Simulation summary

r²SCAN run on MgTa2S4 (magnesium tantalum sulfide) (space group Imm2) finished: elastic constant (C11) = 216 GPa, elastic constant (C12) = 42.4 GPa, elastic constant (C13) = 53.7 GPa, elastic constant (C22) = 183 GPa, elastic constant (C23) = 43.8 GPa, elastic constant (C33) = 214 GPa
r²SCAN run on aluminium orthovanadate (AlVO4) (space group P-1) finished: elastic constant (C11) = 228 GPa, elastic constant (C12) = 87.4 GPa, elastic constant (C13) = 70.4 GPa, elastic constant (C22) = 224 GPa, elastic constant (C23) = 83.3 GPa, elastic constant (C33) = 182 GPa
r²SCAN run on Sc-Ni-Rh compound Sc6NiRh5 (space group Immm) finished: elastic constant (C44) = 56.4 GPa, elastic constant (C55) = 32.0 GPa, elastic constant (C66) = 56.3 GPa
r²SCAN run on AgMg(SO4)2 (space group P-1) finished: elastic constant (C44) = 40.4 GPa, elastic constant (C55) = 19.8 GPa, elastic constant (C66) = 27.8 GPa, elastic constant (C14) = 20.4 GPa, elastic constant (C15) = 3.0 GPa, elastic constant (C16) = -3.7 GPa
r²SCAN run on Ni-Pt compound NiPt5 (space group Cmmm) (remark: elastically unstable) finished: elastic constant (C44) = -16.7 GPa, elastic constant (C55) = 120 GPa, elastic constant (C66) = 110 GPa
r²SCAN run on CuScF5 (copper scandium fluoride) (space group C2/c) finished: elastic constant (C11) = 199 GPa, elastic constant (C12) = 39.9 GPa, elastic constant (C13) = 70.2 GPa, elastic constant (C22) = 113 GPa, elastic constant (C23) = 83.1 GPa, elastic constant (C33) = 179 GPa
r²SCAN run on Rh-Nb-Ga compound Rh2NbGa (space group P4/mmm) finished: elastic constant (C11) = 381 GPa, elastic constant (C12) = 131 GPa, elastic constant (C13) = 176 GPa, elastic constant (C33) = 340 GPa, elastic constant (C44) = 123 GPa, elastic constant (C66) = 79.0 GPa
r²SCAN run on TiCrIr2B2 (titanium chromium iridium boride) (space group P-62m) finished: elastic constant (C11) = 518 GPa, elastic constant (C12) = 140 GPa, elastic constant (C13) = 186 GPa, elastic constant (C33) = 366 GPa, elastic constant (C44) = 160 GPa
r²SCAN run on CoTi2Se4 (cobalt titanium selenide) (space group C2/m) finished: elastic constant (C46) = 5.5 GPa
r²SCAN run on ScNiSi2 (space group Cmcm) finished: elastic constant (C44) = 81.0 GPa, elastic constant (C55) = 81.4 GPa, elastic constant (C66) = 61.7 GPa
r²SCAN run on GaSbO3 (space group Cc) finished: elastic constant (C11) = 165 GPa, elastic constant (C12) = 64.9 GPa, elastic constant (C13) = 9.3 GPa, elastic constant (C22) = 131 GPa, elastic constant (C23) = -8.0 GPa, elastic constant (C33) = 49.7 GPa
r2SCAN+rVV10 run on C3H6Cl4CuN2O (space group P21/c) finished: elastic constant (C46) = 2.3 GPa
r²SCAN run on La6In2CO (space group Fm-3m) finished: elastic constant (C11) = 125 GPa, elastic constant (C12) = 34.8 GPa, elastic constant (C44) = 39.5 GPa
r2SCAN+U run on AgCoPO4 (space group P-1) finished: elastic constant (C24) = 15.7 GPa, elastic constant (C25) = -5.3 GPa, elastic constant (C26) = 3.9 GPa, elastic constant (C34) = 17.1 GPa, elastic constant (C35) = -5.0 GPa, elastic constant (C36) = -0.7 GPa
r²SCAN run on Ca3Mn2Cu2Sb4 (space group P-3m1) finished: elastic constant (C11) = 115 GPa, elastic constant (C12) = 38.1 GPa, elastic constant (C13) = 26.1 GPa, elastic constant (C33) = 76.7 GPa, elastic constant (C44) = 30.2 GPa, elastic constant (C14) = 3.8 GPa
r²SCAN run on La2RuGa6 (space group Fm-3m) finished: elastic constant (C11) = 197 GPa, elastic constant (C12) = 41.4 GPa, elastic constant (C44) = 21.6 GPa
r2SCAN+U run on NbVO4 (niobium vanadium oxide) (space group P21/c) finished: elastic constant (C44) = 80.7 GPa, elastic constant (C55) = 64.9 GPa, elastic constant (C66) = 98.1 GPa, elastic constant (C15) = 6.4 GPa, elastic constant (C25) = 10.6 GPa, elastic constant (C35) = -8.6 GPa
r²SCAN run on Sr-Ir-Cu compound SrIrCu2 (space group R-3m) finished: elastic constant (C11) = 209 GPa, elastic constant (C12) = 97.2 GPa, elastic constant (C13) = 22.5 GPa, elastic constant (C33) = 113 GPa, elastic constant (C44) = 12.9 GPa, elastic constant (C14) = 10.9 GPa
r²SCAN run on Na2MgCl4 (sodium magnesium chloride) (space group Pbam) finished: elastic constant (C11) = 53.5 GPa, elastic constant (C12) = 23.4 GPa, elastic constant (C13) = 15.6 GPa, elastic constant (C22) = 40.6 GPa, elastic constant (C23) = 21.1 GPa, elastic constant (C33) = 57.3 GPa
r²SCAN run on Sc-Pd-Cu-Ga compound Sc4PdCu2Ga (space group R-3m) finished: elastic constant (C11) = 162 GPa, elastic constant (C12) = 74.7 GPa, elastic constant (C13) = 60.2 GPa, elastic constant (C33) = 178 GPa, elastic constant (C44) = 41.7 GPa, elastic constant (C14) = -14.3 GPa
r²SCAN run on AgPdF6 (space group P-1) finished: elastic constant (C11) = 52.9 GPa, elastic constant (C12) = 17.7 GPa, elastic constant (C13) = 31.0 GPa, elastic constant (C22) = 56.6 GPa, elastic constant (C23) = 35.1 GPa, elastic constant (C33) = 73.7 GPa
r²SCAN run on Mo-Ni-Ru compound MoNi2Ru (space group I-4m2) finished: elastic constant (C11) = 345 GPa, elastic constant (C12) = 236 GPa, elastic constant (C13) = 225 GPa, elastic constant (C33) = 399 GPa, elastic constant (C44) = 136 GPa, elastic constant (C66) = 181 GPa
r²SCAN run on Ta-Nb compound Ta8Nb3 (space group C2/m) finished: elastic constant (C46) = 1.0 GPa
r²SCAN run on Ba2Sr3Ga2 (space group C2/m) finished: elastic constant (C46) = 1.4 GPa